First-principles data

Within r2SCAN+DMFT on the frontier bands at 600 K, paramagnetic, K2AgF6 (potassium silver fluoride) (C2/m, monoclinic) (bands: r2scan, kelvin: 600) is found to have a paramagnetic DMFT energy gap in a low-energy model of the frontier bands of 4.2 eV, a long-lived local moment along one axis from paramagnetic DMFT on the frontier bands of 1 μB and an instantaneous local magnetic moment along one axis from DMFT on the frontier bands of 1 μB.

Within r2SCAN, Ac2AlMoO6 (actinium aluminum molybdenum oxide) (Fm-3m, cubic) is found to have a net magnetic moment μ of 0.00 μ_B/atom.

intermetallic Cs3NbSn5 (Cmcm, orthorhombic) was studied in PBE, where its average volume per atom equals 42.4 Å³ per atom.

Within optB86b-vdW, TmBiPo3 (R3m, rhombohedral) (remark: 4f moments left out) is found to have a net magnetic moment μ of 0.00 μ_B/atom.